[r2SCAN+rVV10] tiemannite (HgSe): imaginary part of the dielectric constant due to interband transitions at 0.5 eV = 4.9, imaginary part of the dielectric constant due to interband transitions at 0.75 eV = 4.5, imaginary part of the dielectric constant due to interband transitions at 1 eV = 4.5, imaginary part of the dielectric constant due to interband transitions at 1.25 eV = 4.5, imaginary part of the dielectric constant due to interband transitions at 1.5 eV = 4.7, imaginary part of the dielectric constant due to interband transitions at 2 eV = 6.1
[r2SCAN+rVV10] PbSn2Po3 (Immm): imaginary part of the dielectric constant due to interband transitions at 3 eV = 7.8, imaginary part of the dielectric constant due to interband transitions at 5 eV = 1.1
[r2SCAN+rVV10] K6HgO2 (P-31m): imaginary part of the dielectric constant due to interband transitions at 0.5 eV = 21, imaginary part of the dielectric constant due to interband transitions at 0.75 eV = 11, imaginary part of the dielectric constant due to interband transitions at 1 eV = 2.9, imaginary part of the dielectric constant due to interband transitions at 1.25 eV = 0.24, imaginary part of the dielectric constant due to interband transitions at 1.5 eV = 1.5, imaginary part of the dielectric constant due to interband transitions at 2 eV = 2.4
[r2SCAN] Nb3V3Sb2 (Pmm2): imaginary part of the dielectric constant due to interband transitions at 3 eV = 19, imaginary part of the dielectric constant due to interband transitions at 5 eV = 8.3
[r2SCAN+rVV10] Y6AlTe3Se2 (C2/m): imaginary part of the dielectric constant due to interband transitions at 0.5 eV = 29, imaginary part of the dielectric constant due to interband transitions at 0.75 eV = 14, imaginary part of the dielectric constant due to interband transitions at 1 eV = 15, imaginary part of the dielectric constant due to interband transitions at 1.25 eV = 16, imaginary part of the dielectric constant due to interband transitions at 1.5 eV = 11, imaginary part of the dielectric constant due to interband transitions at 2 eV = 7.5
[r2SCAN+rVV10] In3GaBi4 (P-43m): imaginary part of the dielectric constant due to interband transitions at 0.5 eV = 20, imaginary part of the dielectric constant due to interband transitions at 0.75 eV = 21, imaginary part of the dielectric constant due to interband transitions at 1 eV = 15, imaginary part of the dielectric constant due to interband transitions at 1.25 eV = 15, imaginary part of the dielectric constant due to interband transitions at 1.5 eV = 24, imaginary part of the dielectric constant due to interband transitions at 2 eV = 26
[r2SCAN+rVV10] LaY2Se3 (P-3m1): imaginary part of the dielectric constant due to interband transitions at 3 eV = 1.4, imaginary part of the dielectric constant due to interband transitions at 5 eV = 6.4
[r2SCAN] BaRhAl2 (Cmcm): imaginary part of the dielectric constant due to interband transitions at 3 eV = 7.1, imaginary part of the dielectric constant due to interband transitions at 5 eV = 5.7
[r2SCAN] ZrTaPt4 (C2/m): imaginary part of the dielectric constant due to interband transitions at 0.5 eV = 14, imaginary part of the dielectric constant due to interband transitions at 0.75 eV = 13, imaginary part of the dielectric constant due to interband transitions at 1 eV = 15, imaginary part of the dielectric constant due to interband transitions at 1.25 eV = 14, imaginary part of the dielectric constant due to interband transitions at 1.5 eV = 11, imaginary part of the dielectric constant due to interband transitions at 2 eV = 13
[r2SCAN] Ba4CaInAl5 (P-6m2): imaginary part of the dielectric constant due to interband transitions at 0.5 eV = 37, imaginary part of the dielectric constant due to interband transitions at 0.75 eV = 33, imaginary part of the dielectric constant due to interband transitions at 1 eV = 32, imaginary part of the dielectric constant due to interband transitions at 1.25 eV = 29, imaginary part of the dielectric constant due to interband transitions at 1.5 eV = 16, imaginary part of the dielectric constant due to interband transitions at 2 eV = 16
[r2SCAN] ScRu3Al2 (Cmmm): imaginary part of the dielectric constant due to interband transitions at 0.5 eV = 67, imaginary part of the dielectric constant due to interband transitions at 0.75 eV = 40, imaginary part of the dielectric constant due to interband transitions at 1 eV = 25, imaginary part of the dielectric constant due to interband transitions at 1.25 eV = 17, imaginary part of the dielectric constant due to interband transitions at 1.5 eV = 11, imaginary part of the dielectric constant due to interband transitions at 2 eV = 10
[r2SCAN] CeFe2Si2 (I4/mmm): imaginary part of the dielectric constant due to interband transitions at 0.5 eV = 54, imaginary part of the dielectric constant due to interband transitions at 0.75 eV = 52, imaginary part of the dielectric constant due to interband transitions at 1 eV = 40, imaginary part of the dielectric constant due to interband transitions at 1.25 eV = 31, imaginary part of the dielectric constant due to interband transitions at 1.5 eV = 23, imaginary part of the dielectric constant due to interband transitions at 2 eV = 16
[r2SCAN] SrCaGa2Si2 (P63/mmc): imaginary part of the dielectric constant due to interband transitions at 0.5 eV = 4.6, imaginary part of the dielectric constant due to interband transitions at 0.75 eV = 32, imaginary part of the dielectric constant due to interband transitions at 1 eV = 15, imaginary part of the dielectric constant due to interband transitions at 1.25 eV = 8.6, imaginary part of the dielectric constant due to interband transitions at 1.5 eV = 8.5, imaginary part of the dielectric constant due to interband transitions at 2 eV = 11
[r2SCAN] Mg3Ga2Al2 (Immm): imaginary part of the dielectric constant due to interband transitions at 0.5 eV = 119, imaginary part of the dielectric constant due to interband transitions at 0.75 eV = 55, imaginary part of the dielectric constant due to interband transitions at 1 eV = 46, imaginary part of the dielectric constant due to interband transitions at 1.25 eV = 41, imaginary part of the dielectric constant due to interband transitions at 1.5 eV = 39, imaginary part of the dielectric constant due to interband transitions at 2 eV = 26
[r2SCAN] TiRhPtCu (F-43m): imaginary part of the dielectric constant due to interband transitions at 0.5 eV = 55, imaginary part of the dielectric constant due to interband transitions at 0.75 eV = 60, imaginary part of the dielectric constant due to interband transitions at 1 eV = 60, imaginary part of the dielectric constant due to interband transitions at 1.25 eV = 42, imaginary part of the dielectric constant due to interband transitions at 1.5 eV = 25, imaginary part of the dielectric constant due to interband transitions at 2 eV = 19
[r2SCAN] Y3Au2Zn2Si4 (Immm): imaginary part of the dielectric constant due to interband transitions at 0.5 eV = 34, imaginary part of the dielectric constant due to interband transitions at 0.75 eV = 22, imaginary part of the dielectric constant due to interband transitions at 1 eV = 19, imaginary part of the dielectric constant due to interband transitions at 1.25 eV = 20, imaginary part of the dielectric constant due to interband transitions at 1.5 eV = 20, imaginary part of the dielectric constant due to interband transitions at 2 eV = 18
[r2SCAN] Mn2Ni9In (P4/mmm): imaginary part of the dielectric constant due to interband transitions at 3 eV = 14, imaginary part of the dielectric constant due to interband transitions at 5 eV = 7.3
[r2SCAN] BaAgCd2 (Cmcm): imaginary part of the dielectric constant due to interband transitions at 0.5 eV = 51, imaginary part of the dielectric constant due to interband transitions at 0.75 eV = 32, imaginary part of the dielectric constant due to interband transitions at 1 eV = 34, imaginary part of the dielectric constant due to interband transitions at 1.25 eV = 31, imaginary part of the dielectric constant due to interband transitions at 1.5 eV = 22, imaginary part of the dielectric constant due to interband transitions at 2 eV = 16
[r2SCAN] RhNb3S6 (P6322): imaginary part of the dielectric constant due to interband transitions at 0.5 eV = 20, imaginary part of the dielectric constant due to interband transitions at 0.75 eV = 13, imaginary part of the dielectric constant due to interband transitions at 1 eV = 21, imaginary part of the dielectric constant due to interband transitions at 1.25 eV = 15, imaginary part of the dielectric constant due to interband transitions at 1.5 eV = 13, imaginary part of the dielectric constant due to interband transitions at 2 eV = 9.5
[r2SCAN] La4AgGa3 (P4/mmm): imaginary part of the dielectric constant due to interband transitions at 0.5 eV = 33, imaginary part of the dielectric constant due to interband transitions at 0.75 eV = 41, imaginary part of the dielectric constant due to interband transitions at 1 eV = 52, imaginary part of the dielectric constant due to interband transitions at 1.25 eV = 44, imaginary part of the dielectric constant due to interband transitions at 1.5 eV = 29, imaginary part of the dielectric constant due to interband transitions at 2 eV = 21
[r2SCAN] SrRhZnGe2 (I-4m2): imaginary part of the dielectric constant due to interband transitions at 0.5 eV = 55, imaginary part of the dielectric constant due to interband transitions at 0.75 eV = 31, imaginary part of the dielectric constant due to interband transitions at 1 eV = 18, imaginary part of the dielectric constant due to interband transitions at 1.25 eV = 11, imaginary part of the dielectric constant due to interband transitions at 1.5 eV = 10, imaginary part of the dielectric constant due to interband transitions at 2 eV = 8.5
[r2SCAN] Sr5Ir2Ga5 (C2/m): imaginary part of the dielectric constant due to interband transitions at 3 eV = 6.8, imaginary part of the dielectric constant due to interband transitions at 5 eV = 3.1
[r2SCAN] CaAg2Zn9 (R-3m): imaginary part of the dielectric constant due to interband transitions at 0.5 eV = 81, imaginary part of the dielectric constant due to interband transitions at 0.75 eV = 54, imaginary part of the dielectric constant due to interband transitions at 1 eV = 68, imaginary part of the dielectric constant due to interband transitions at 1.25 eV = 54, imaginary part of the dielectric constant due to interband transitions at 1.5 eV = 38, imaginary part of the dielectric constant due to interband transitions at 2 eV = 28
[r2SCAN+rVV10] La2SbS (R-3m): imaginary part of the dielectric constant due to interband transitions at 0.5 eV = 23, imaginary part of the dielectric constant due to interband transitions at 0.75 eV = 9.3, imaginary part of the dielectric constant due to interband transitions at 1 eV = 4.1, imaginary part of the dielectric constant due to interband transitions at 1.25 eV = 2.3, imaginary part of the dielectric constant due to interband transitions at 1.5 eV = 3.2, imaginary part of the dielectric constant due to interband transitions at 2 eV = 5.1
[r2SCAN] Ca2Ni4GeSi (P-3m1): imaginary part of the dielectric constant due to interband transitions at 3 eV = 6.7, imaginary part of the dielectric constant due to interband transitions at 5 eV = 4.9
[r2SCAN] Sr2Ag3Sn4Ge (P-4m2): imaginary part of the dielectric constant due to interband transitions at 0.5 eV = 87, imaginary part of the dielectric constant due to interband transitions at 0.75 eV = 40, imaginary part of the dielectric constant due to interband transitions at 1 eV = 23, imaginary part of the dielectric constant due to interband transitions at 1.25 eV = 16, imaginary part of the dielectric constant due to interband transitions at 1.5 eV = 14, imaginary part of the dielectric constant due to interband transitions at 2 eV = 15
[r2SCAN+rVV10] TlS (R-3m): imaginary part of the dielectric constant due to interband transitions at 3 eV = 10, imaginary part of the dielectric constant due to interband transitions at 5 eV = 6.8
[r2SCAN] Sc3Ni2CuAl3 (P-62m): imaginary part of the dielectric constant due to interband transitions at 0.5 eV = 23, imaginary part of the dielectric constant due to interband transitions at 0.75 eV = 19, imaginary part of the dielectric constant due to interband transitions at 1 eV = 41, imaginary part of the dielectric constant due to interband transitions at 1.25 eV = 37, imaginary part of the dielectric constant due to interband transitions at 1.5 eV = 26, imaginary part of the dielectric constant due to interband transitions at 2 eV = 25
[r2SCAN] pyrochlore Lu2Ir2O7: imaginary part of the dielectric constant due to interband transitions at 0.5 eV = 20, imaginary part of the dielectric constant due to interband transitions at 0.75 eV = 8.6, imaginary part of the dielectric constant due to interband transitions at 1 eV = 4.6, imaginary part of the dielectric constant due to interband transitions at 1.25 eV = 1.3, imaginary part of the dielectric constant due to interband transitions at 1.5 eV = 1.6, imaginary part of the dielectric constant due to interband transitions at 2 eV = 0.11
[r2SCAN] Hf3Pd12Bi (P4/mmm): imaginary part of the dielectric constant due to interband transitions at 0.5 eV = 16, imaginary part of the dielectric constant due to interband transitions at 0.75 eV = 30, imaginary part of the dielectric constant due to interband transitions at 1 eV = 25, imaginary part of the dielectric constant due to interband transitions at 1.25 eV = 24, imaginary part of the dielectric constant due to interband transitions at 1.5 eV = 25, imaginary part of the dielectric constant due to interband transitions at 2 eV = 30
[r2SCAN] La5RhAu2 (Pbam): imaginary part of the dielectric constant due to interband transitions at 0.5 eV = 103, imaginary part of the dielectric constant due to interband transitions at 0.75 eV = 64, imaginary part of the dielectric constant due to interband transitions at 1 eV = 38, imaginary part of the dielectric constant due to interband transitions at 1.25 eV = 27, imaginary part of the dielectric constant due to interband transitions at 1.5 eV = 24, imaginary part of the dielectric constant due to interband transitions at 2 eV = 15
[r2SCAN] CaLaAu10 (Pmmm): imaginary part of the dielectric constant due to interband transitions at 0.5 eV = 81, imaginary part of the dielectric constant due to interband transitions at 0.75 eV = 45, imaginary part of the dielectric constant due to interband transitions at 1 eV = 25, imaginary part of the dielectric constant due to interband transitions at 1.25 eV = 14, imaginary part of the dielectric constant due to interband transitions at 1.5 eV = 12, imaginary part of the dielectric constant due to interband transitions at 2 eV = 9.9